DFT results

* NiPtAs2 (P-3m1): PBEsol elastic constant C13 120.8 GPa, elastic constant C33 273.2 GPa, elastic constant C44 35.32 GPa, Poisson's ratio (Hill average) 0.387, longitudinal speed of sound in a polycrystal 4.391 km/s, transverse speed of sound in a polycrystal 1.887 km/s
* Ti3Ir2CoAl3 (P-62m): HISS (remark: without LO-TO splitting) highest zone-center phonon frequency 405 cm-1
* Ag3CuIn2 (Pm), +1.5% shear strain between [001] and [010]: r2SCAN density of states within about 0.2 eV of the Fermi level 0.256 states/eV per atom, energy relative to the unstrained cell 0.495 meV/atom, shear stress 0.534 GPa
* InAl5 (Pmmm): HSE06 volume 18 Å³/atom
* LuInV2O8 (I-4): HSE06 calculated smallest direct gap 3.685 eV
* Y6Zn3AlGa2 (Immm), +3.6% uniaxial strain along [001]: r2SCAN lowest optical phonon at the zone centre (negative if imaginary) 57.13 cm⁻¹
* In2SnSe5 (P1): PBEsol volume 32 Å³/atom
* Ta3AgAu (I4mm): LDA (remark: doubtful: it includes the strain energy of another functional's geometry) energy of mixing from Ta3Au2 and Ta3Ag2 in the I4/mmm structure -7.448 meV/atom